Within HISS, TiTa2Nb3 (P4/mmm) is found to have a calculated energy gap of 0.00 eV.
half-Heusler CaLiP was studied in LDA (remark: without LO-TO splitting), where its highest optical phonon frequency at Γ equals 302 cm⁻¹.
Within HSE06, hexagonal Zr₂PtPdSi₂ (zirconium platinum palladium silicide) (P6̄m2) is found to have a N(E) within ~0.2 eV of E_F of 0.581 states/eV per atom.
orthorhombic Ca-La-Pd-Au compound CaLaPdAu (Amm2) (using the CaLaPdCu cell parameters) was studied in PBEsol+SOC, where its N(E) within ~0.2 eV of E_F equals 0.625 states/eV per atom and its mean magnitude of the group velocity on the Fermi surface equals 4.286 10⁵ m/s.
monoclinic VNb₃Ta₂AsP₅ (Cm) was studied in HSE06, where its N(E) within ~0.4 eV of E_F equals 0.186 states/eV per atom.
Within r²SCAN, 1T-TiSe2 (P-3m1) (+3% shear strain between [1-100] and [0001]) is found to have a N(E) within ~0.2 eV of E_F of 0.233 states/eV per atom and a mean magnitude of the group velocity on the Fermi surface of 3.274 10⁵ m/s.
Within PBEsol, monoclinic LuTaO₄ (lutetium tantalum oxide) (P2/c) (ε = +2.4% along [010], all other strain components zero) is found to have a strain energy per atom of 2.742 meV/atom and an applied uniaxial stress (σ > 0 for tension) of 2.805 GPa.
Within HSE06, orthorhombic Ru₂N (ruthenium nitride) (Pnnm) is found to have an average volume per atom of 11.2 A^3/atom.
In2AlGaTe4 (P1) was studied in PET-OMat-S (machine-learned potential), where its arithmetic mean of the Voigt and Reuss shear moduli equals 7.08 GPa, its modulus of elasticity (Hill average) equals 17.61 GPa, its Hill-averaged Poisson ratio equals 0.244, its aggregate compressional wave velocity V_P equals 2.002 km s⁻¹, its v_t (polycrystal) equals 1.164 km s⁻¹ and its θ_D from elastic constants equals 119.6 K.
orthorhombic Cu-Ir compound CuIr₃ (Cmmm) (+2.4% uniaxial strain parallel to [100]) was studied in LDA+SOC, where its N(E) within ~0.2 eV of E_F equals 1.402 states/eV per atom and its mean magnitude of the group velocity on the Fermi surface equals 2.801 10⁵ m/s.
tetragonal ordered Al₀.₅Ga₀.₅Te (P4/mmm) was studied in HSE06, where its average volume per atom equals 24.8 A^3/atom.
triclinic TlScZnSSe₃ (P1) was studied in PBEsol (remark: doubtful), where its orientationally averaged electronic relative permittivity ε_r,∞ equals 8.831 and its directionally averaged long-wavelength refractive index equals 2.972.
hexagonal Ba₂AgCuSb₂ (barium silver copper antimonide) (P6̄m2) was studied in HSE06 (remark: without LO-TO splitting), where its highest optical phonon frequency at Γ equals 161 cm⁻¹.
Within SevenNet-l3i5 (machine-learned potential), Ta2WReP4 (P-6m2) is found to have an average volume per atom of 15.3 A^3/atom.
Within PBEsol, trigonal W₃HfC₂As₂ (P3m1) is found to have an average volume per atom of 13.7 A^3/atom.
Within PBEsol+DMFT, tetragonal YFeSi (yttrium iron silicide) (P4/nmm) is found to have a calculated energy gap of 0.00 eV.